Computed values

CuPdAu₇ [No. 163] was studied in PBEsol (remark: doubtful), where its ΔE relative to the P312 configuration equals 2.525 meV/atom.
CrCdO₆I [No. 162] was studied in MS-B86bl (remark: doubtful: it includes the strain energy of another functional's geometry), where its ΔE relative to the P312 configuration equals 260.2 meV/atom.